Computed values

* an N dangling bond (backed by two Si) near the interface of Si3N4 on the polar faces of GaN, 5.2 Å into the amorphous Si3N4 from interface 1, the Ga face, (0001), of GaN against Si3N4, total charge 0, reaction: N• + H2 → N-H + H: LC-ωPBE + transition-state theory with a kT/h prefactor (remark: one path at one site in one model; not checked against measurements) log10(k_forward [s⁻¹]), ZPE included, at 125 °C 5.7, log10(k_forward [s⁻¹]), ZPE included, at 400 °C 8.9, zero-point-corrected log10 of the reverse reaction rate in s⁻¹ at 125 °C 1.1, zero-point-corrected log10 of the reverse reaction rate in s⁻¹ at 400 °C 6.2
* one palladium atom on free-standing monolayer 1H-WSe2 with one tungsten vacancy, adatom site after deposition from below: r2SCAN+rVV10 (remark: this method missed its lab check) height relative to the layer mid-plane (negative below) -0.18 Å